| Formula | Case | Method | Remark | Interface-averaged electron Schottky barrier in the up-polarized state minus that in the down-polarized state [eV] |
|---|---|---|---|---|
| W/o-Hf0.5Zr0.5O2/W stack in short circuit ((001)-oriented Pca2_1 film, (110)-oriented metal) | 8 cation planes thick, ordered alloy, bcc W strained to fit the film, abrupt single-domain model, polarization counted from cubic fluorite, with Sc in place of all the outermost cations and 1/2 O removed for each outermost cation at its top interface | TASK on r2SCAN+rVV10 geometries | not checked against measurements | -1.22 |
| a shorted capacitor of polar (Pca21) ZrO2 (001) between W(110) electrodes | 8 cation planes thick, bcc W strained to fit the film, abrupt single-domain model, polarization counted from cubic fluorite, with 1 O added for each outermost cation at its top interface | TASK on r2SCAN+rVV10 geometries | not checked against measurements | -0.61 |
| short-circuited TiN(111)/Hf0.5Zr0.5O2(001)/TiN(111) capacitor with a polar Pca2_1 film and Ti-terminated electrodes | 8 cation planes thick, ordered alloy, rock-salt TiN strained to fit the film, abrupt single-domain model, polarization counted from cubic fluorite, with 1/2 O added for each outermost cation at its top interface | TASK on r2SCAN+rVV10 geometries | not checked against measurements; electrons in the film probably pin an interface's barrier | 0.12 |
| a shorted capacitor of polar (Pca21) Hf0.5Zr0.5O2 (001) between Mo(110) electrodes | 8 cation planes thick, ordered alloy, bcc Mo strained to fit the film, abrupt single-domain model, polarization counted from cubic fluorite, with Mo in place of all the outermost cations and 1 O added for each outermost cation at its top interface | TASK on r2SCAN+rVV10 geometries | not checked against measurements; sensitive to spin | -0.06 |